Calculated properties

Calculations on Ti at the Σ19 (116)[1-10] symmetric tilt grain boundary in bcc Mo (one solute atom per 0.61 nm²) with DFT-r2SCAN (remark: not checked against measurements) yield a surface binding energy of the solute relative to a substitutional site in bulk Mo, negative for binding, for the site inherited from the cleaved boundary of 0.03 eV.
Calculations on Mg at the coincidence interface of Mo(001) with TiN(001) (one solute atom per 0.79 nm², matched at 8:9 surface cells, rotated by 45°, TiN strained by -0.7% and -0.7%) with DFT-r2SCAN (remark: not checked against measurements; an idealized interface, with no sites tried inside the TiN) yield a free-surface segregation energy of a solute from a substitutional site in bulk Mo to the TiN fracture surface (negative if bound) of 0.31 eV.
With DFT-r2SCAN, we obtain for the Si-decorated Mo(110)–bcc Ta(110) coincidence interface (one solute atom per 0.63 nm², matched at 9:8 surface cells, rotated by 19.5°, Ta strained by 1.1% and 1.1%) (remark: not checked against measurements; an idealized interface, with no sites tried inside the Ta; an atom of the conductor has entered the other material) a free-surface segregation energy of a solute from a substitutional site in bulk Mo to the Mo fracture surface (negative if bound) of -1.54 eV.
Calculations on Ta at the coincidence interface of Mo(110) with Ta-terminated WC-type TaN(0001) (one solute atom per 1.05 nm², matched at 15:14 surface cells, rotated by 0.4°, TaN strained by 1.4% and -0.7%) with DFT-r2SCAN (remark: not checked against measurements; an idealized interface, with no sites tried inside the TaN; the host has moments that may be an artifact) yield a free-surface segregation energy of a solute from a substitutional site in bulk Mo to the TaN fracture surface (negative if bound) of 1.62 eV.
With DFT-r2SCAN, we obtain for Mn at the Mo(110)/Si-terminated 3C-SiC(111) coincidence interface (one solute atom per 0.84 nm², matched at 6:5 surface cells, rotated by 19.5°, SiC strained by 2.3% and 0.2%) (remark: not checked against measurements; an idealized interface, with no sites tried inside the SiC; includes a transfer of charge that parted faces wouldn't have) a free-surface segregation energy of a solute from a substitutional site in bulk Mo to the SiC fracture surface (negative if bound) of -0.45 eV.